| Compound | Symmetry | Theory | Resistivity rise at 300 K [% per K] | Resistivity at 77 K [μΩ cm] | Resistivity of 8nm wire along best of three axes at 300 K [μΩ cm] | Current weighted mean free path at 300 K [nm] | Drude lifetime at 300 K [fs] | Electronic thermal conductivity by Wiedemann Franz at 300 K [W/(m K)] |
|---|---|---|---|---|---|---|---|---|
| Pd3Se4 | Fd-3m, No. 227 | DFT (r2SCAN) | 0.35 | 10 | 78 | 4.8 | 11 | 13 |
| Nb5Ge | Cmmm, No. 65 | DFT (r2SCAN) | 0.36 | 7.1 | 44 | 3.3 | 7.5 | 16 |
| Pt5InAs | P4/mmm | PBEsol with spin–orbit coupling | 0.35 | 3.3 | 46 | 29 | 38 | 44 |
| Ti4Ru5Zn | P4/mmm, No. 123 | DFT (r2SCAN) | 0.37 | 1.6 | 25 | 16 | 19 | 62 |